Computed values

## tetragonal RuIr3(110) surface in P4/mmm, No. 123, 3.8 Å slab
mBEEF results
calculated band gap: 0.0 eV